Calculated properties

* ordered GaP0.125As0.875 [No. 146]: WC calculated gap between filled and empty levels 0.000 eV
* pyrochlore lanthanum stannate, point defect H_O (next to 4 La), 1 in 28: PBE0 calculated gap between filled and empty levels 0.000 eV
* In4As3Sb [Pmm2], neutral Li interstitial, 32-atom cell: WC calculated gap between filled and empty levels 0.000 eV
* 2H β-gallium selenide, point defect Co_Se, 1 in 16: rVV10 calculated gap between filled and empty levels 0.000 eV
* As14 Au2 Te19 [No. 1], close pair: r2SCAN+rVV10 calculated gap between filled and empty levels 0.000 eV
* Ag1 Bi1 S4 Sn1 [No. 74]: DFT (PBEsol) calculated gap between filled and empty levels 0.091 eV
* NbAs2 (niobium diarsenide) [No. 12], point defect Bi_As (8-fold site), 1 in 24: CAM-B3LYP calculated gap between filled and empty levels 0.000 eV
* I4 Mo1 O1 Tl1 [No. 1], neutral point defect I_Tl, 28-atom cell: rVV10 (remark: not the ground state) calculated gap between filled and empty levels 0.000 eV
* Ba2 Cd1 O6 Po1 [No. 225]: r2SCAN0 calculated gap between filled and empty levels 2.235 eV
* As1 Ga2 In2 Sb3 [No. 38]: hybrid DFT (HSE06) calculated gap between filled and empty levels 0.032 eV
* spinel GeCu2O4: GAM calculated gap between filled and empty levels 0.000 eV
* In2AlNP2 [P1]: WC calculated gap between filled and empty levels 0.000 eV
* B5 Ga1 P6 [No. 1], point defect Hg_B (site 3 of 5), 1 in 10: hybrid DFT (HSE06) calculated gap between filled and empty levels 0.000 eV
* CuF3 (copper(III) fluoride), point defect Br_F in a sheet, 1 in 24: hybrid DFT (HSE06) (remark: doubtful: two programs disagree under PBEsol) calculated gap between filled and empty levels 2.017 eV, net spin moment of the cell 16 μB, largest spin moment on one atom 1.283 μB
* ordered AlP0.75As0.25 [No. 38], neutral point defect Va_P (site 2 of 4), 32-atom cell: B3PW91 calculated gap between filled and empty levels 0.000 eV
* Al1 In7 P2 Sb6 [No. 6], point defect Sn_P (next to 4 In), 1 in 4: DFT (r2SCAN) calculated gap between filled and empty levels 0.000 eV
* rhombohedral bismuth ferrite, point defect Pd_Fe, 1 in 6: hybrid DFT (HSE06) calculated gap between filled and empty levels 0.000 eV, net spin moment of the cell 4 μB, largest spin moment on one atom 4.124 μB
* In1 N1 O1 Zn1 [No. 26], point defect Sn_In, 1 in 8: DFT (LDA) calculated gap between filled and empty levels 0.000 eV
* YSiO [R-3m], neutral O vacancy, 24-atom cell: DD-RSH-CAM calculated gap between filled and empty levels 0.712 eV
* Hg5 S1 Se1 Te3 [No. 8], point defect As_Te (site 3 of 3), 1 in 9: hybrid DFT (HSE06) calculated gap between filled and empty levels 0.000 eV
* stannite-type CZTSe: HSE12 calculated gap between filled and empty levels 0.962 eV
* In1 Sb5 Te9 [No. 8]: DFT (LDA) calculated gap between filled and empty levels 0.000 eV
* O1-nickel dioxide, point defect Cu_Ni, 1 in 9: DD-r2SCANH calculated gap between filled and empty levels 0.000 eV, net spin moment of the cell 1 μB, largest spin moment on one atom 0.675 μB
* Ba2 N2 Ru1 [No. 139], point defect La_Ba, 1 in 10: r2SCAN+D3(BJ)-ATM calculated gap between filled and empty levels 0.000 eV
* kesterite-type copper zinc germanium sulfide: optB88-vdW calculated gap between filled and empty levels 0.447 eV
* Bi2 Ge1 Te4 [No. 166], point defect Si_Te (3-fold site), 25% Si: DFT (r2SCAN) calculated gap between filled and empty levels 0.000 eV
* K2ZnSi2O6 [C2221], P substituting for O (site 4 of 4), 1 in 24: RS-DDH calculated gap between filled and empty levels 3.894 eV, net spin moment of the cell 1 μB, largest spin moment on one atom 0.414 μB
* Hf3 Se8 Te2 Ti2, point defect S_Se (site 1 of 8) in a sheet, 1 in 16: r2SCAN+D3(BJ) calculated gap between filled and empty levels 0.000 eV
* S1 Sb4 Te2 [No. 166], neutral point defect Sb_S, 28-atom cell: HSE06+D3(BJ) calculated gap between filled and empty levels 0.000 eV
* Sr4Zr4O11 [P1]: LC-ωPBE calculated gap between filled and empty levels 6.237 eV
* Ag1 Ge1 In1 S4 [No. 82], point defect P_S, 1 in 20: DFT (PBEsol) calculated gap between filled and empty levels 0.323 eV
* HfSnS2Se2 [C2], neutral Sn interstitial, 24-atom cell: AK13 calculated gap between filled and empty levels 0.000 eV